First-principles data

Crystal & Space group & System & Method & Remark & Result \\
\hline
(100) intermetallic IrPt4Pd3 surface & No. 139 & slab thickness = 3.9 Å & hybrid DFT (HSE06) & - & calculated electronic band gap 0.00 eV \\
sodium bismuth hafnium oxide NaBiHf2O6 & No. 146 & P(O) center (2-fold site), 1 in every 18 substituted & DFT (r2SCAN) & - & calculated maximum gap around the Fermi energy 0.989 eV; calculated ε(lowest unoccupied) − ε(highest occupied) 0.158 eV \\
SnGe2SiO8 & No. 10 & V(O)⁰ center (next to 2 Ge and 1 Sn), cell size N_atoms = 48 & SCAN0 & - & calculated maximum gap around the Fermi energy 4.653 eV; calculated ε(lowest unoccupied) − ε(highest occupied) 4.653 eV \\
NbW2S4Te2 & Cm & - & BEEF-vdW & doubtful: it includes the strain energy of another functional's geometry & formation enthalpy -0.64 eV atom⁻¹ \\
zinc copper sulfide ZnCuS2 & No. 115 & - & PBEsol+D3(BJ) & doubtful: the average over energy may be far from the value at the Fermi level itself, and can even change the other way & density of electronic states g(E) within roughly 0.4 eV on either side of the Fermi level 0.553 states/eV per atom \\
barium scandium phosphide BaScP & No. 129 & V(Sc)⁰ center, 24-atom supercell, referenced to the pure elements & DFT (LDA) & doubtful: it includes the strain energy of another functional's geometry & defect formation enthalpy ΔH_f 1.51 eV \\
hafnium cobalt germanide Hf3CoGe2 & No. 62 & (100) surface, slab thickness = 5.3 Å & optB88-vdW & - & density of electronic states g(E) within roughly 0.2 eV on either side of the Fermi level 1.010 states/eV per atom \\
RuI3 & R-3 & sheet, 5 layers & r2SCAN+rVV10+SOC & - & electron work function 5.48 eV \\
Ba2SnTe3 & C2/c & (001) surface, 9.0 Å film & DFT (PBEsol) & - & electron affinity χ 2.23 eV \\
L12 TaCo3 & Pm-3m & Be substituting for Co, 1 in 24 & DFT (r2SCAN) & - & density of electronic states g(E) within roughly 0.4 eV on either side of the Fermi level 0.778 states/eV per atom \\
calcium zinc oxide Ca3ZnO & No. 166 & Al(Zn) center, 1 in every 7 substituted & DFT (r2SCAN) & - & lattice parameter along the a axis 6.797 angstrom; length of lattice vector c 8.326 angstrom; average bond length at the dopant site (12 nearest neighbors) 3.388 angstrom; atomic volume change ΔΩ/Ω_0 0.201 % \\
strontium calcium copper arsenide SrCaCu2As2 & No. 164 & - & AM05 & doubtful: the gap is so narrow that the bands may be crossed or inverted & calculated minimum direct energy gap 0.385 eV \\